DFT results

orthorhombic Ta4Nb2MoWCo4 (No. 38) / HSE / heat of formation: 0.06 eV per atom
orthorhombic Ag2GeS2Te (No. 36) / WC (remark: doubtful: it includes the strain energy of another functional's geometry) / heat of formation: -0.13 eV per atom
tetragonal Ca3Ag2 (No. 127) / PET-OMat-S (machine-learned potential) / heat of formation: -0.30 eV per atom
RhIr2Te6 (C2/m) / PET-MAD-S 1.6 (machine-learned potential) / heat of formation: -0.38 eV per atom
orthorhombic SrNiGe2 (No. 65) / WC (remark: doubtful: it includes the strain energy of another functional's geometry) / heat of formation: -0.56 eV per atom
Pd3In2As (Cmc21) / HSE (remark: doubtful: it includes the strain energy of another functional's geometry) / heat of formation: -0.61 eV per atom
tetragonal MnFeSn4 (No. 97) / GGA-PBEsol / heat of formation: -0.06 eV per atom
rhombohedral Sc4Cu2ZnAl (No. 166) / GGA-PBEsol / heat of formation: -0.33 eV per atom
orthorhombic Hf4SiC2 (No. 63) / PET-MAD-S 1.6 (machine-learned potential) / heat of formation: -0.95 eV per atom
CaPbO3 (Pnma) / r2SCAN+rVV10 / heat of formation: -2.01 eV per atom
tetragonal Pt4Cu (No. 87) / DFT-LDA (remark: doubtful: it includes the strain energy of another functional's geometry) / heat of formation: -0.05 eV per atom
orthorhombic Hf4ZrSnN8 (No. 38) / HSE / heat of formation: -1.40 eV per atom
triclinic In5As2P2Sb (No. 1) / r²SCAN / heat of formation: -0.34 eV per atom
tetragonal TiNb4Ge3 (No. 140) / GGA-PBEsol / heat of formation: -0.60 eV per atom
monoclinic Co10CuNi (No. 8) / GGA-PBEsol (remark: doubtful: it relaxed to a cell whose proportions differ from the given one's by over 8%) / heat of formation: 0.03 eV per atom
orthorhombic NbWSe4 (No. 51) / BEEF-vdW / heat of formation: -0.65 eV per atom
tetragonal Sc2HfIn3 (No. 123) / r2SCAN+rVV10 / heat of formation: -0.46 eV per atom
tetragonal V4CrIr5 (No. 123) / GGA-PBEsol / heat of formation: -0.44 eV per atom
rhombohedral TaSe2 (No. 166) / r2SCAN+rVV10 (remark: doubtful: it includes the strain energy of another functional's geometry) / heat of formation: -0.90 eV per atom
rhombohedral BaSrOsRhO6 (No. 146) / GGA-PBEsol / heat of formation: -1.80 eV per atom
monoclinic Sr3Mg2As4 (No. 12) / GGA-PBEsol / heat of formation: -0.98 eV per atom
tetragonal GdNi4As2 (No. 136) / HSE (remark: doubtful: it includes the strain energy of another functional's geometry) / heat of formation: -0.66 eV per atom
triclinic Al4B4P2Sb5As (No. 1) / r²SCAN / heat of formation: 0.15 eV per atom
monoclinic Y2TaNbO8 (No. 5) / r²SCAN / heat of formation: -3.56 eV per atom
Sr2MgBiP (Cmc21) / r²SCAN / heat of formation: -1.09 eV per atom
monoclinic CaYAgS3 (No. 11) / MACE-MPA-0 (machine-learned potential) / heat of formation: -1.55 eV per atom
orthorhombic Zr4Co (No. 72) / DFT-LDA (remark: doubtful: it includes the strain energy of another functional's geometry) / heat of formation: -0.10 eV per atom
orthorhombic MnCr2TeO8 (No. 65) / HSE (remark: not the ground state; doubtful: it includes the strain energy of another functional's geometry) / heat of formation: -1.69 eV per atom
SiGeBi2Te6 (P31m) / HSE06+D3(BJ) / heat of formation: -0.18 eV per atom
trigonal V2CoNi2Si4 (No. 156) / BLYP (remark: doubtful: it includes the strain energy of another functional's geometry) / heat of formation: -0.06 eV per atom
triclinic Au3Ag2In2 (No. 2) / PET-MAD-S 1.6 (machine-learned potential) / heat of formation: -0.10 eV per atom
monoclinic LaRhSi2 (No. 11) / HSE (remark: doubtful: it includes the strain energy of another functional's geometry) / heat of formation: -1.07 eV per atom